At the PET-OMAD-S (machine-learned potential) level, orthorhombic intermetallic WRh [Pmma] shows a minimum optical phonon frequency ω$_{min}$ at the Γ point (imaginary modes negative) of 51.65 cm-1.
According to MACE-MPA-0 (machine-learned potential), rhombohedral cesium scandium oxide CsScO$_{2}$ [R$\bar{3}$m] has a formation enthalpy of -2.7 eV/atom.
According to r2SCAN meta-GGA, trigonal Ga$_{3}$AlSe$_{2}$S$_{2}$ [P3m1] (+1.2% [1$\bar{1}$00] uniaxial strain) has a theoretical E$_{g}$ of 1.7 eV.
According to r2SCAN meta-GGA, rhombohedral Ru [R$\bar{3}$m] has a DOS within ~0.2 eV of E$_{F}$ of 0.842 states/eV per atom and a mean Fermi velocity ⟨v$_{F}$⟩ of 5.577 10⁵ m/s.
At the MACE-MPA-0 (machine-learned potential) level, Pt5Rh3 [R-3m] shows an atomic volume of 15 Å³ per atom.
At the r²SCAN+D3(BJ) level, fcc Ar [Fm-3m] (at 1.5 GPa) shows a conduction-band effective mass of 0.51 m_0. In the lab, Ar (solid, Fm-3m) at ambient pressure shows an electron mass of 0.45 m_e (from Wannier series of methyl iodide impurity, impurity absorption spectra).
At the HSE06+D3(BJ) level, monoclinic C$_{8}$H$_{5}$NiS$_{5}$ [P2$_{1}$] (P = 1.5 GPa) shows a maximum atom-resolved spin moment of 0.510 μ_B.
According to SCAN, PdSe [R-3m] has a theoretical E$_{g}$ of 0.0 eV. As measured, PdSe (P42/m) has a band gap of 0.2 eV (thermal gap).
According to MACE-MPA-0 (machine-learned potential), monoclinic iron nickel germanide Fe$_{5}$Ni$_{6}$Ge [C2/m] has a modulus of rigidity (Hill average) of 79.46 GPa, an E$_{Hill}$ of 207.2 GPa, a Poisson's ratio from the Hill-averaged bulk and shear moduli of 0.303, a v$_{L}$ (polycrystal) of 5.771 km/s, a transverse wave speed c$_{T}$ in a polycrystalline solid of 3.066 km/s and an elastic-constant Debye temperature T$_{D}$ of 451.6 K.
At the PBEsol+DMFT level, tetragonal intermetallic Sc$_{5}$Ru$_{4}$Ga [P4/mmm] shows a long-time d-shell moment in the paramagnet (maximum over sites) of 0.048 μ_B, a largest equal-time local magnetic moment of any d shell of 1.435 μ_B and a mass enhancement m*/m of 1.064.
According to CAM-B3LYP, trigonal In$_{7}$GaSe$_{4}$S$_{4}$ [P3m1] has a theoretical E$_{g}$ of 3.8 eV.
At the r²SCAN+rVV10 level, monoclinic MoSn$_{2}$S$_{4}$Se$_{2}$ [C2/m] (+1% (001) biaxial strain) shows a net magnetization of 0.2 μB per atom.